Calculated properties

| formula | case | method | remark | result |
|---|---|---|---|---|
| Si(100)-(2×1) passivated with one Cl per dimer atom (two per dimer) | etch step (*Ge)SiCl3 + *Si-Cl → *Ge-*Si + SiCl4(g), where the two that stay were already bonded before the step (SiCl4 leaving, with a neighbour's Cl; once the site has reacted with 2 Cl2; Ge in place of two of the site's Si neighbours), 1.18 nm² cell | r²SCAN+rVV10 | this method missed its lab check on desorption; includes the strain of a crowded layer | net reaction energy after product desorption -0.81 eV |
| Ge(100)-(2×1) passivated with one H per dimer atom (two per dimer) | etch step (*Ge)2(*GeH)GeF + F(g) → (*Ge)2GeF2 + *GeH• (F• breaking the Ge-Ge dimer bond), 1.28 nm² cell | RPBE//r²SCAN+rVV10 | not checked against measurements | ΔE from the separated reactants to the product -3.08 eV |